Simulation summary

Crystal	Space group	System	Functional	Remark	Result
CdZn3Se2Te2	#6	under biaxial strain of -2.4% in the (010) plane	PET-MAD-S 1.6 (machine-learned potential)	-	strain energy per atom 9.657 meV/atom; mean in-plane normal stress in the tension-positive convention -2.378 GPa
SnSi7	#146	under biaxial strain of +1.5% in the (0001) plane	MACE-MPA-0 (machine-learned potential)	-	strain energy per atom 3.541 meV/atom; mean in-plane normal stress in the tension-positive convention 1.860 GPa
BeTe	F-43m	-1.5% uniaxial strain along [110]	DFT-PBEsol	-	strain energy per atom 1.808 meV/atom; longitudinal stress in uniaxial tension (+) or compression (−) -1.630 GPa
Mg2CdZn2S5	#119	under biaxial strain of +3% in the (001) plane	DFT (LDA)	-	strain energy per atom 7.142 meV/atom; mean in-plane normal stress in the tension-positive convention 1.738 GPa
CdSiPBi	#24	uniaxial strain ∥ [010]: +1.2%	DFT-r2SCAN	-	strain energy per atom 0.632 meV/atom; longitudinal stress in uniaxial tension (+) or compression (−) 0.618 GPa
6H-silicon carbide	#186	under biaxial strain of +3% in the (11-20) plane	r2SCAN+D3(BJ)	-	strain energy per atom 32.17 meV/atom; mean in-plane normal stress in the tension-positive convention 16.04 GPa
TiPt6Pd	#123	under biaxial strain of -2% in the (001) plane	DFT-r2SCAN	doubtful	strain energy per atom 11.80 meV/atom
KTaAs2	I-42d	+1.6% biaxial strain in the (001) plane, other dimensions held	r2SCAN+SOC	-	strain energy per atom 3.277 meV/atom; mean in-plane normal stress in the tension-positive convention 0.928 GPa
AgIn3Sb2Te2	#115	under biaxial strain of +3% in the (001) plane	PET-OMAD-S+D3(BJ) (machine-learned potential)	-	strain energy per atom 7.452 meV/atom; mean in-plane normal stress in the tension-positive convention 1.088 GPa
Pb2MgSnSe4	#10	uniaxial strain ∥ [010]: +2.25%	r2SCAN+rVV10+SOC	-	strain energy per atom 2.517 meV/atom; longitudinal stress in uniaxial tension (+) or compression (−) 1.371 GPa
Ge3C	R-3m	+2.4% biaxial strain in the (0001) plane	MACE-MPA-0 (machine-learned potential)	-	strain energy per atom 7.237 meV/atom; mean in-plane normal stress in the tension-positive convention 2.823 GPa
Cd2GeSe4	I-42m	+0.8% biaxial strain in the (001) plane	DFT-r2SCAN	-	strain energy per atom 0.278 meV/atom; mean in-plane normal stress in the tension-positive convention 0.195 GPa
Mg2Cd3Se5	#119	under biaxial strain of -0.5% in the (001) plane	PET-OMat-S+D3(BJ) (machine-learned potential)	-	strain energy per atom 0.172 meV/atom; mean in-plane normal stress in the tension-positive convention -0.203 GPa
TiWCoCu	#47	uniaxial strain ∥ [001]: +1%	MACE-MPA-0 (machine-learned potential)	-	strain energy per atom 0.336 meV/atom; longitudinal stress in uniaxial tension (+) or compression (−) 0.740 GPa
NaSr2AcTe2Se2	P2/m	+3% uniaxial strain along [010]	PET-OMat-S (machine-learned potential)	-	strain energy per atom 5.133 meV/atom; longitudinal stress in uniaxial tension (+) or compression (−) 1.594 GPa
InGaS3	#36	uniaxial strain ∥ [100]: -2%	r2SCAN+D3(BJ)-ATM	-	strain energy per atom 3.000 meV/atom; longitudinal stress in uniaxial tension (+) or compression (−) -2.175 GPa
BSiPN4	R3	+4.5% biaxial strain in the (10-10) plane, other dimensions held	DFT-PBEsol	-	strain energy per atom 70.17 meV/atom; mean in-plane normal stress in the tension-positive convention 19.33 GPa
MgY3N	#221	under biaxial strain of -3% in the (001) plane	DFT-r2SCAN	-	strain energy per atom 21.76 meV/atom; mean in-plane normal stress in the tension-positive convention -5.322 GPa
Ruddlesden-Popper Ba2ZrO4	#139	+6.75% [110]/[001] shear strain	DFT-PBEsol	-	strain energy per atom 10.62 meV/atom; stress in shear 3.076 GPa
YTeBr	Pmmn	+2% biaxial strain in the (001) plane	r2SCAN+D3(BJ)	-	strain energy per atom 7.428 meV/atom; mean in-plane normal stress in the tension-positive convention 1.651 GPa
hexagonal-diamond germanium	#194	+2.4% biaxial (0001) strain at constant perpendicular cell length	GFN1-xTB (tight binding)	-	strain energy per atom 13.55 meV/atom; mean in-plane normal stress in the tension-positive convention 3.494 GPa
scheelite-type calcium molybdate	-	under biaxial strain of -2% in the (001) plane	SCAN	-	strain energy per atom 6.440 meV/atom; mean in-plane normal stress in the tension-positive convention -4.100 GPa
orthorhombic-II hafnium oxide	-	under biaxial strain of -1.2% in the (001) plane	PET-MAD-S 1.6 (machine-learned potential)	-	strain energy per atom 4.131 meV/atom; mean in-plane normal stress in the tension-positive convention -5.649 GPa
Ra2LaSbO6	#148	uniaxial strain ∥ [11-20]: +0.75%	DFT-r2SCAN	doubtful: the reference from which the result counts may be unsound	strain energy per atom -0.084 meV/atom